Compound & Space group & Case & Method & Remark & Generalised configuration coordinate offset ΔQ between the -1 and -2 charge states [amu^½ Å] & Maximum atomic displacement between charge states -1 and -2 [Å] \\
\hline
monoclinic HfO2 & P21/c & interstitial F next to interstitial H, net spin 1 μB at charge -1 and 0 μB at charge -2, in a metastable form at charge -2 & HSE06 & one charge is never the lowest (negative U); the pair isn't bound at some charges; one charge would lose its carrier to a band & 2.12 & 0.13 \\